First-principles data

At the HSE06 level, a Cd dopant on an Al site (Cd_Al) in aluminium nitride (AlN) (charge +1, spin 1, about C1 symmetry, nucleus: Al with 4 N at 1.88 to 1.90 Å, 1.9 Å from the atom with the most spin, mean of 2 alike) (remark: the isotropic part lacks core polarization) shows a principal ²⁷Al hyperfine value (smallest in size) of -9.44 MHz, a principal ²⁷Al hyperfine value (middle in size) of -10.6 MHz and a principal ²⁷Al hyperfine value (largest in size) of -10.8 MHz. At the HSE06 level, a Tc dopant on an Al site (Tc_Al) in α-aluminum(III) oxide (R-3c, #167) (charge +2, spin 1, about C1 symmetry, nucleus: Al with 6 O at 1.81 to 2.04 Å, 2.89 Å from the atom with the most spin) (remark: the isotropic part lacks core polarization) shows a principal ²⁷Al hyperfine value (smallest in size) of 7.32 MHz, a principal ²⁷Al hyperfine value (middle in size) of 7.48 MHz and a principal ²⁷Al hyperfine value (largest in size) of 10.6 MHz.